First-principles data

crystal & symmetry & case & method & remark & top zone-centre optical mode [cm⁻¹] \\
\hline
Cu2SiS3 & Cmc21 & +0.75% biaxial strain in the (010) plane & r²SCAN & without LO-TO splitting & 548 \\